compound; symmetry; system; method; result
NbSiSe; P4/nmm, No. 129; -; r2SCAN meta-GGA; net moment 0.00 μB/atom
Os₃Sb₂As₄; P2₁/c, No. 14; non-spin-polarized; r2SCAN meta-GGA; volume 18.6 Å³/atom
OsCrLaKO₆; F4̄3m, No. 216; -; r2SCAN meta-GGA; net moment 0.00 μB/atom
MgSc₂C; P3̄m1, No. 164; -; r2SCAN meta-GGA; "density 2.74 g/cm³; energy above competing phases -6 meV/atom; cohesive energy 4.79 eV/atom; states at Fermi level 0.57 per eV per atom"